Calculations on ordered In<sub>0.875</sub>Al<sub>0.125</sub>Sb in R3m with PET-MAD-S 1.6+D3(BJ) (machine-learned potential) yield a G<sub>VRH</sub> of 21.62 GPa, a Hill-averaged Young's modulus of 56.07 GPa, an elastic stiffness constant C<sub>11</sub> of 79.28 GPa, an elastic stiffness constant C<sub>12</sub> of 30.90 GPa, an elastic stiffness constant C<sub>13</sub> of 26.64 GPa and an elastic stiffness constant C<sub>33</sub> of 86.19 GPa.
Calculations on Al<sub>3</sub>SbAs<sub>2</sub> in I-4m2 with PET-OMat-S (machine-learned potential) yield a G<sub>VRH</sub> of 34.39 GPa, a Hill-averaged Young's modulus of 86.66 GPa, an elastic stiffness constant C<sub>11</sub> of 113.2 GPa, an elastic stiffness constant C<sub>12</sub> of 23.44 GPa, an elastic stiffness constant C<sub>13</sub> of 44.34 GPa and an elastic stiffness constant C<sub>33</sub> of 90.59 GPa.
With SevenNet-l3i5 (machine-learned potential), we obtain for Sc<sub>2</sub>PdCu<sub>2</sub> in I4/mmm a G<sub>VRH</sub> of 25.87 GPa, a Hill-averaged Young's modulus of 72.17 GPa, an elastic stiffness constant C<sub>11</sub> of 142.7 GPa, an elastic stiffness constant C<sub>12</sub> of 99.11 GPa, an elastic stiffness constant C<sub>13</sub> of 102.6 GPa and an elastic stiffness constant C<sub>33</sub> of 135.9 GPa.
With PET-OMat-S+D3(BJ) (machine-learned potential), we obtain for ordered Cd<sub>0.8</sub>Zn<sub>0.2</sub>Te in I-4m2 a G<sub>VRH</sub> of 13.84 GPa, a Hill-averaged Young's modulus of 37.33 GPa, an elastic stiffness constant C<sub>11</sub> of 63.76 GPa, an elastic stiffness constant C<sub>12</sub> of 23.12 GPa, an elastic stiffness constant C<sub>13</sub> of 35.76 GPa and an elastic stiffness constant C<sub>33</sub> of 53.19 GPa.
Calculations on In<sub>4</sub>Ga<sub>2</sub>P<sub>5</sub>As in P3m1 with GGA-PBEsol yield a G<sub>VRH</sub> of 34.80 GPa, a Hill-averaged Young's modulus of 89.19 GPa, an elastic stiffness constant C<sub>11</sub> of 118.2 GPa, an elastic stiffness constant C<sub>12</sub> of 44.25 GPa, an elastic stiffness constant C<sub>13</sub> of 38.11 GPa and an elastic stiffness constant C<sub>33</sub> of 134.8 GPa.
Calculations on Lu<sub>2</sub>ZrRh in P4/mmm with PET-OMat-S (machine-learned potential) yield a G<sub>VRH</sub> of 35.03 GPa, a Hill-averaged Young's modulus of 92.05 GPa, an elastic stiffness constant C<sub>11</sub> of 127.5 GPa, an elastic stiffness constant C<sub>12</sub> of 63.83 GPa, an elastic stiffness constant C<sub>13</sub> of 64.18 GPa and an elastic stiffness constant C<sub>33</sub> of 106.1 GPa.
With PET-OMat-S (machine-learned potential), we obtain for CoPt3Si8 in Pm-3m a G<sub>VRH</sub> of 26.94 GPa, a Hill-averaged Young's modulus of 76.41 GPa, a highest Γ-point phonon frequency of the simulation cell of 398.1 cm⁻¹, an enthalpy of mixing ΔH<sub>mix</sub> from the Fm-3m end members CoSi<sub>2</sub> and PtSi<sub>2</sub> of -19.87 meV/atom, a ν (Hill average) of 0.418 and a v<sub>L</sub> (polycrystal) of 4.945 km/s.
With MACE-MPA-0 (machine-learned potential), we obtain for WMnMoAl in F-43m a G<sub>VRH</sub> of 78.37 GPa, a Hill-averaged Young's modulus of 206.4 GPa, an elastic stiffness constant C<sub>11</sub> of 269.9 GPa, an elastic stiffness constant C<sub>12</sub> of 146.6 GPa, an elastic stiffness constant C<sub>44</sub> of 91.99 GPa and a ν (Hill average) of 0.317.